## bare Cu(111) versus amorphous SiO2 with 4.1 OH per nm², initial uptake of HfCl4 after the inhibitor trimethoxy(phenyl)silane (100 Pa; a full layer wherever it stays), precursor at 10 Pa
transition-state theory on r2SCAN+rVV10 (no better than guessing on published processes) results
remark: this method missed its lab check on sticking probabilities; first steps on ideal surfaces, not a film's selectivity; one patch of a glass that a learned potential made; the limits are for a further step that takes 1 s or no time; the slab has a lower form; this approach missed its lab check on selectivity
lower limit of log10 of the uptake rate on Cu(111) over that on SiO2 (150 °C): -3.0
lower limit of log10 of the uptake rate on Cu(111) over that on SiO2 (250 °C): -5.5
lower limit of log10 of the uptake rate on Cu(111) over that on SiO2 (350 °C): -7.1
upper limit of log10 of the uptake rate on Cu(111) over that on SiO2 (150 °C): 0.0
upper limit of log10 of the uptake rate on Cu(111) over that on SiO2 (250 °C): 0.0
upper limit of log10 of the uptake rate on Cu(111) over that on SiO2 (350 °C): 0.0